{"formula": "one added water molecule (whole or as two hydroxyls) in amorphous In-Ga-Zn oxide (In:Ga:Zn = 1:4:1)", "xc": "r2SCAN", "remark": "a learned potential made the glass; not checked against measurements, and a related check on crystals missed", "site-to-site standard deviation beside voids of the dissociated-minus-intact energy (two hydroxyls minus whole molecule) [eV]": 0.32}